{"compound": "hydroxylated α-Al2O3(0001) slab carrying 15.3 bridging OH groups per square nanometer of surface", "system": "Cl atom (in ClH2Si; bonded to Si; accepting an H bond from O) of the adsorbed product of the step O-H* + SiH2Cl2 → O-SiH2Cl* + HCl, coverage 0.73 per nm²", "method": "HSE06 ΔSCF on r²SCAN+rVV10 geometries", "remark": "its lab check passed, but had no case like this; the product may have lower forms", "Cl 2p3/2 XPS peak position on a binding-energy scale zeroed at the adsorbate-free surface's vacuum level and calibrated with one measured line [eV]": 204.26}
{"compound": "bare Mo(110) versus amorphous SiO2 with 4.1 OH per nm²", "system": "initial uptake of HfCl4 after the inhibitor 3-hexyne (100 Pa; a layer with a one-molecule gap in each cell wherever it stays), precursor at 10 Pa", "method": "transition-state theory on optB88-vdW//r²SCAN+rVV10 (no better than guessing on published processes)", "remark": "r2SCAN+rVV10 missed its lab check on sticking probabilities; first steps on ideal surfaces, not a film's selectivity; one patch of a glass that a learned potential made; the limits are for a further step that takes 1 s or no time; the slab has a lower form; this approach missed its lab check on selectivity; uptake on Mo(110) is rough", "lower bound on the base-10 logarithm of the uptake rate on Mo(110) relative to SiO2 at 350 °C": -4.0, "upper bound for the uptake rate on Mo(110) relative to that on SiO2, as log10, at 350 °C": -3.0}